{"formula": "substitutional Sb at the Si site near the interface between SiO2 and the polar faces of 4H-SiC", "case": "SiO2 on carbon-face (000-1) 4H-SiC, site in the SiC 1.3 Å away from interface 2, with 4 nearest-neighbour C", "xc": "HISS", "remark": "one site in one model; a metastable level in HSE06; includes a wider rearrangement of the stack; not converged with the cell's size; the same calculation in HSE06 missed its lab check", "Et − Ev (0/-1), 4H-SiC [eV]": 1.22}
{"formula": "C_i near the Al2O3/4H-SiC(0001) interface", "case": "3.1 Å into a-Al2O3 from interface 1 (Si-face 4H-SiC(0001)/Al2O3), coordinated by 1 Al and 2 O in charge state +2, by 4 Al in charge state -4", "xc": "r2SCAN", "remark": "one site in one model; a metastable level in HSE06; includes a wider rearrangement of the stack; its depth differs with its charge; the same calculation in HSE06 missed its lab check", "Et − Ev (-1/-2), 4H-SiC [eV]": 1.61}